Simulation summary

1. NOTa (space group C2/m), (110) surface plane: band alignment (HSE06, as a correction to r²SCAN) electron barrier height Φe from cubic SiC calculated with HSE06 0.40 eV, valence-band discontinuity ΔEv seen by holes from cubic SiC (HSE06 hybrid functional) 0.77 eV, HSE06 barrier height min(Φe, Φh) from SiC (cubic) for the most stable surface orientation 0.40 eV
2. GdAlF6 (space group Fm-3m), (100) surface: r²SCAN valence band maximum below the vacuum level 9.8 eV